Relaxed structures from a DFT study of the etch step *Hf + *OH + HI(g) → *Hf-I + H2O(g) (HI turning OH into H2O) on hydroxylated monoclinic HfO2(-111), with 2.3 terminal OH and 2.3 bridging OH per nm²

They can include metastable forms and reference structures, such as a clean host or a free molecule. Learned potentials proposed many of the starting structures, and made any amorphous part.

A slab (H11Hf36IO77), relaxed in r2SCAN+rVV10 with the first 45 atoms held:
125
Lattice="11.8704 0 0 -4.9449 11.0328 0 0 0 27.5" pbc="T T F"
H 5.751 0.775 6.004
H 0.148 4.439 6
H 6.411 8.122 6.001
O 6.536 0.742 6.556
O 0.933 4.409 6.553
O 7.196 8.091 6.554
H 7.313 2.317 6.789
H 1.708 5.995 6.787
H -3.897 9.674 6.787
O 7.827 3.063 7.194
O 2.221 6.74 7.193
O -3.384 10.418 7.194
O 10.59 0.437 7.717
O 4.985 4.115 7.717
O -0.62 7.793 7.717
O 4.18 0.523 7.891
O -1.425 4.201 7.891
O 4.84 7.878 7.891
O 1.743 1.992 8.309
Hf 9.5 2.307 8.263
O 8.008 5.67 8.308
Hf 3.895 5.984 8.263
O 2.403 9.348 8.307
Hf -1.71 9.662 8.263
Hf 6.26 0.164 8.485
O 8.253 0.694 8.528
Hf 3.756 2.563 8.468
Hf 0.655 3.841 8.484
O 2.648 4.372 8.528
Hf -1.849 6.241 8.467
Hf 6.92 7.519 8.484
O -2.957 8.05 8.527
Hf 4.416 9.918 8.467
Hf 0.508 0.409 8.787
Hf 6.774 4.087 8.787
Hf 1.168 7.764 8.787
O 5.817 2.115 9.188
O 0.213 5.793 9.187
O 6.478 9.47 9.187
O -0.555 2.245 9.378
O 5.71 5.923 9.378
O 0.105 9.6 9.378
O 8.502 3.201 9.728
O 2.897 6.879 9.728
O -2.708 10.556 9.728
O 3.701 2.771 10.433
O -1.906 6.452 10.435
O 4.362 10.123 10.436
O 6.615 0.145 10.788
O 1.008 3.83 10.783
O 7.277 7.512 10.796
O 0.205 0.296 10.943
O 6.471 3.978 10.94
O 0.862 7.655 10.939
Hf 5.494 1.979 11.296
Hf -0.114 5.655 11.296
Hf 6.148 9.334 11.298
Hf -0.267 2.28 11.545
O 4.224 0.414 11.602
O -1.384 4.091 11.6
Hf 5.998 5.956 11.55
O 4.885 7.767 11.61
Hf 0.391 9.632 11.552
O 9.631 1.674 11.687
O 4.024 5.362 11.682
O -1.589 9.037 11.686
Hf -2.693 10.861 11.746
Hf 8.513 3.49 11.752
Hf 2.905 7.174 11.754
Hf 8.359 0.113 11.992
Hf 2.756 3.802 11.982
Hf -2.846 7.467 11.993
O 1.773 1.803 12.343
O 8.037 5.468 12.355
O 2.427 9.147 12.358
O 7.238 1.946 12.502
O 1.63 5.632 12.5
O -3.969 9.312 12.53
O 4.549 3.004 12.844
O -1.066 6.672 12.854
O 5.198 10.329 12.857
O -0.268 2.576 13.566
O 5.995 6.23 13.583
O 0.386 9.91 13.581
O 8.809 3.52 13.92
O 3.203 7.202 13.924
O -2.388 10.901 13.908
O 2.429 3.669 14.076
O -3.201 7.334 14.101
O 3.087 11.011 14.089
Hf 1.478 1.703 14.5
Hf 7.744 5.346 14.507
Hf 2.13 9.036 14.514
O 5.599 1.389 14.742
Hf -3.597 9.32 14.74
Hf 7.595 1.92 14.81
Hf 4.497 3.216 14.808
O -0.007 5.071 14.754
Hf 1.986 5.607 14.813
Hf -1.117 6.886 14.819
O 6.295 8.743 14.803
Hf 5.16 10.566 14.822
O 0.236 0.114 14.871
Hf -1.254 3.468 15.042
O 6.51 3.763 14.984
Hf 5.008 7.148 15.046
O 0.899 7.453 14.998
Hf -0.595 10.832 15.056
O -1.569 8.911 15.326
O 9.675 1.56 15.397
O 4.063 5.248 15.398
O 3.269 1.674 15.563
O -2.348 5.332 15.574
O 3.93 9.008 15.565
O 0.424 2.703 16.092
O 6.658 6.316 16.112
O 1.077 10.063 16.103
H 0.938 3.443 16.512
H 1.59 10.805 16.519
O 7.312 1.336 16.731
O 1.707 5.005 16.73
H 7.149 6.915 16.705
H 8.08 1.301 17.306
H 2.477 4.975 17.303
I -3.902 9.244 17.647
